Calculated properties

* amorphous Ga-Zn mixed oxide with a molar Ga-to-Zn ratio of 1:5, O atom (bonded to 2 Ga and 1 Zn; 3.27 Å from the defect) at interstitial H (charge +1; as a hydroxyl; nearest metals Zn at 2.4 Å, Zn at 2.4 Å, Zn at 2.5 Å, Zn at 2.5 Å and Zn at 2.7 Å): r²SCAN (remark: such values missed their lab check; a learned potential made the glass) ¹⁷O quadrupole coupling constant (C_Q) 4.59 MHz, electric-field-gradient (EFG) asymmetry η 0.73
* amorphous In-Zn oxide (In:Zn = 5:1), O atom (bonded to 3 In and 1 Zn; 3.11 Å from the defect) at an O vacancy holding two H (charge +2; as one H on metal and a hydroxyl; the missing O was bonded to 3 In; nearest metals In at 1.9 Å, In at 2.2 Å, In at 2.7 Å, In at 3.1 Å and In at 3.3 Å): LAK on r2SCAN geometries (remark: such values missed their lab check; a learned potential made the glass) ¹⁷O quadrupole coupling constant (C_Q) 2.07 MHz
* amorphous In-Ga-Zn oxide (In:Ga:Zn = 3:1:1), O atom (bonded to 1 In and 3 Zn; 3.93 Å from the defect) at an O vacancy with one H 3.6 Å away (charge -1; as H on metal; the missing O was bonded to 2 In and 1 Zn; the metals nearest to the vacant site are In at 1.6 Å, In at 2.1 Å, In at 2.2 Å, Zn at 2.6 Å and Zn at 3.1 Å): HSE06 on r2SCAN geometries (remark: such values missed their lab check; a learned potential made the glass; it may ionize in a larger cell; metals trap two of the electrons, and in HSE06 such forms are almost never as stable as charge +1; the sign means little, as η is near 1) ¹⁷O quadrupole coupling constant (C_Q) -2.54 MHz
* amorphous In-Ga mixed oxide with a molar In-to-Ga ratio of 2:1, O atom (bonded to 2 In and 1 Ga; 3.27 Å from the defect) (the higher in coupling of 2 such) at an O vacancy holding one H (charge -1; as H on metal; the missing O was bonded to 1 In and 2 Ga; nearest metals In at 1.7 Å, Ga at 1.9 Å, Ga at 2.4 Å, In at 3.2 Å and Ga at 3.4 Å): LAK on r2SCAN geometries (remark: such values missed their lab check; a learned potential made the glass; it may ionize in a larger cell; metals trap two of the electrons, and in HSE06 such forms are almost never as stable as charge +1) ¹⁷O quadrupole coupling constant (C_Q) 4.96 MHz
* amorphous Ga-Zn mixed oxide with a molar Ga-to-Zn ratio of 2:1, O atom (bonded to 2 Ga and 1 Zn; to 3 Ga and 1 Zn without the defect; 2.90 Å from the defect) at an O vacancy (charge +2; the missing O was bonded to 3 Ga; nearest metals Ga at 2.7 Å, Ga at 2.7 Å, Ga at 3.3 Å, Zn at 3.3 Å and Ga at 3.3 Å): LAK on r2SCAN geometries (remark: such values missed their lab check; a learned potential made the glass) ¹⁷O quadrupole coupling constant (C_Q) -4.07 MHz
* glassy In<sub>2</sub>O<sub>3</sub>, O atom (bonded to 4 In; 2.61 Å from the defect) at interstitial H (charge +1; as a hydroxyl; nearest metals In at 2.5 Å, In at 2.6 Å, In at 2.7 Å, In at 2.8 Å and In at 3.0 Å): LAK on r2SCAN geometries (remark: such values missed their lab check; a learned potential made the glass) ¹⁷O quadrupole coupling constant (C_Q) 2.30 MHz
* amorphous In-Ga mixed oxide with a molar In-to-Ga ratio of 1:5, O atom (bonded to 3 Ga; 3.17 Å from the defect) at an O vacancy (charge +2; the missing O was bonded to 1 In and 2 Ga; nearest metals In at 2.3 Å, Ga at 2.5 Å, Ga at 2.9 Å, Ga at 3.1 Å and Ga at 3.3 Å): HSE06 on r2SCAN geometries (remark: such values missed their lab check; a learned potential made the glass; includes a lasting rearrangement of the glass) ¹⁷O quadrupole coupling constant (C_Q) 5.08 MHz
* amorphous In-Ga mixed oxide with a molar In-to-Ga ratio of 1:2, O atom (bonded to 1 In and 2 Ga at 1.82 to 2.07 Å), defect-free, quenched sample 8: LAK on r2SCAN geometries (remark: such values missed their lab check; a learned potential made the glass) ¹⁷O quadrupole coupling constant (C_Q) 5.12 MHz
* amorphous In-Ga mixed oxide with a molar In-to-Ga ratio of 1:1, O atom (bonded to 3 In; 3.16 Å from the defect) at interstitial H (charge -1; as H on metal; nearest metals Ga at 1.7 Å, Ga at 2.0 Å, In at 3.1 Å, In at 3.1 Å and In at 3.3 Å): HSE06 on r2SCAN geometries (remark: such values missed their lab check; a learned potential made the glass; usually not the lowest form at this charge) ¹⁷O quadrupole coupling constant (C_Q) 6.38 MHz
* a-InGaZnO (In:Ga:Zn = 1:3:2), O atom (bonded to 2 Ga and 1 Zn; 3.95 Å from the defect) at interstitial H (charge +1; as a hydroxyl; nearest metals Zn at 2.3 Å, Ga at 2.3 Å, Zn at 2.8 Å, Ga at 2.9 Å and Ga at 3.0 Å): LAK on r2SCAN geometries (remark: such values missed their lab check; a learned potential made the glass; includes a lasting rearrangement of the glass) ¹⁷O quadrupole coupling constant (C_Q) -3.37 MHz
* a-InGaZnO (In:Ga:Zn = 2:1:2), O atom (bonded to 2 In and 1 Zn; 2.96 Å from the defect) at an O vacancy (charge +2; the missing O was bonded to 3 In and 1 Zn; nearest metals Zn at 2.0 Å, In at 2.2 Å, In at 2.6 Å, Zn at 2.8 Å and In at 3.2 Å): HSE06 on r2SCAN geometries (remark: such values missed their lab check; a learned potential made the glass) ¹⁷O quadrupole coupling constant (C_Q) 4.01 MHz
* amorphous InGaZnO<sub>4</sub> quenched at 3 K/ps, O atom (bonded to 1 Ga and 2 Zn; 3.75 Å from the defect) at an O vacancy (charge +2; the missing O was bonded to 1 In and 1 Ga; nearest metals In at 2.3 Å, Zn at 2.9 Å, Ga at 3.1 Å, In at 3.2 Å and In at 3.3 Å): LAK on r2SCAN geometries (remark: such values missed their lab check; a learned potential made the glass; includes a lasting rearrangement of the glass) ¹⁷O quadrupole coupling constant (C_Q) 5.24 MHz